First-principles data

With PET-OMAD-S (machine-learned potential), we obtain for HfTiC2 [Pmmn] a lowest optical phonon at the zone centre (negative if imaginary) of 141.4 cm⁻¹.
With r²SCAN+D3(BJ), we obtain for ordered W$_{0.75}$Mo$_{0.25}$S$_{1.25}$Se$_{0.75}$ [P3m1] (uniaxial strain ∥ [11-20]: +0.8%) a lowest optical phonon at the zone centre (negative if imaginary) of 16.43 cm⁻¹.